Computed values

| compound | space group | case | theory | result |
|---|---|---|---|---|
| skutterudite CoAs3 | - | Br_i center | the study of a defect (r2SCAN, against HSE06's band edges) | defect formation energy at mid-gap under the most favorable growth conditions 0.87 eV; ΔEf of the interstitial (EF at mid-gap, μ of the pure element) -0.21 eV |
| ordered ZnSe0.875S0.125 | F-43m, No. 216 | N_S center | the study of a defect (r2SCAN, against HSE06's band edges) | defect formation energy at mid-gap under the most favorable growth conditions 1.63 eV; ΔHf of the defect at EF = E_VBM + Eg/2 on its energetically preferred site, in its most favorable growth limit 1.63 eV |
| Sr5Sb2O2 | Ima2, No. 46 | Sn_Sb center | the study of a defect (r2SCAN+rVV10, against HSE06's band edges, with one trapped carrier's self-interaction removed) | defect formation energy at mid-gap under the most favorable growth conditions 0.42 eV; ΔHf of the defect at EF = E_VBM + Eg/2 on its energetically preferred site, in its most favorable growth limit 0.42 eV |
| Zn2Si2SbAs3 | C2, No. 5 | Al_Si center | the study of a defect (r2SCAN, against HSE06's band edges) | defect formation energy at mid-gap under the most favorable growth conditions -0.06 eV; ΔHf of the defect at EF = E_VBM + Eg/2 on its energetically preferred site, in its most favorable growth limit -0.06 eV |
| 4H-SiC | - | Cr_Si center | the study of a defect (r2SCAN, against HSE06's band edges) | defect formation energy at mid-gap under the most favorable growth conditions 1.84 eV |
| NbTaLi2O6 | R3, No. 146 | Tc_Ta center | the study of a defect (r2SCAN, against HSE06's band edges) | defect formation energy at mid-gap under the most favorable growth conditions 0.42 eV |
| Zn2SiO4 | I-42d | B on Si's site | the study of a defect (r2SCAN, against HSE06's band edges, with one trapped carrier's self-interaction removed) | defect formation energy at mid-gap under the most favorable growth conditions 1.44 eV |
| MgAs2 | I4122 | Cr on As's site | the study of a defect (r2SCAN, against HSE06's band edges) | defect formation energy at mid-gap under the most favorable growth conditions 3.15 eV |